Simulation summary

compound; space group; functional; remark; bulk/shear modulus ratio; P-wave velocity V_P [km s⁻¹]; transverse wave speed c_T [km s⁻¹]; Debye velocity [km s⁻¹]; θ_D [K]; minimum lattice thermal conductivity [W/m·K]
intermetallic Mg₆In₂Al; P-62m, #189; r2SCAN; metallic, and in good metals electrons carry most of the heat; 2.31; 4.71; 2.47; 2.76; 294; 0.69
Ti₈C₃N; P6₃mc, #186; r2SCAN; metallic, and in good metals electrons carry most of the heat; 1.89; 7.79; 4.34; 4.83; 612; 1.7
NaZn2(HPO4)(PO4); P-1; r2SCAN; -; 2.11; 4.82; 2.60; 2.90; 369; 1.0
LaCo₆Si₆ (lanthanum cobalt silicide); P6/mmm, #191; r2SCAN; metallic, and in good metals electrons carry most of the heat; 1.72; 6.99; 4.00; 4.44; 568; 1.5
Sc₄CN; P2/m, #10; r2SCAN; metallic, and in good metals electrons carry most of the heat; 2.06; 6.79; 3.69; 4.11; 477; 1.2
RbSn2(PO4)3; R-3; r2SCAN; -; 1.13; 5.65; 3.60; 3.96; 496; 1.3
Sc₄ZrSb₅ (scandium zirconium antimonide); Immm, #71; r2SCAN+rVV10; metallic, and in good metals electrons carry most of the heat; 1.73; 4.86; 2.78; 3.08; 314; 0.68
intermetallic Mg₂MnGa₃; Cmcm, #63; r2SCAN; metallic, and in good metals electrons carry most of the heat; 1.52; 4.81; 2.85; 3.16; 366; 0.89
In₂SnSe (indium tin selenide); I-42d, #122; r2SCAN+rVV10; -; 2.53; 3.46; 1.76; 1.97; 184; 0.38
intermetallic Ba₄Ni; Pm-3m, #221; r2SCAN; metallic, and in good metals electrons carry most of the heat; 1.64; 2.45; 1.42; 1.58; 127; 0.21
intermetallic Ta₆Zn₇; R-3m, #166; r2SCAN; metallic, and in good metals electrons carry most of the heat; 1.61; 5.04; 2.94; 3.26; 392; 0.99
Y₆AuS₅ (yttrium gold sulfide); C2/m, #12; r2SCAN; metallic, and in good metals electrons carry most of the heat; 1.72; 5.24; 3.00; 3.33; 354; 0.80